Simulation summary

crystal & system & method & remark & quadrupole coupling C_Q of ⁶⁷Zn [MHz] \\
\hline
amorphous In-Ga-Zn oxide (In:Ga:Zn = 1:1:2) & Zn atom (bonded to 4 O; 2.40 Å from the defect) at interstitial H (charge +1; as a hydroxyl; nearest metals Zn at 2.3 Å, Zn at 2.4 Å, Ga at 2.8 Å, Zn at 3.1 Å and Ga at 3.2 Å) & LAK on r2SCAN geometries & such values missed their lab check; a learned potential made the glass & 27.4 \\
non-crystalline In-Zn oxide of metal composition In:Zn = 5:1 & Zn atom (bonded to 5 O at 2.01 to 2.27 Å), undefected host, quenched structure no. 3 & LAK on r2SCAN geometries & such values missed their lab check; a learned potential made the glass & 13.0 \\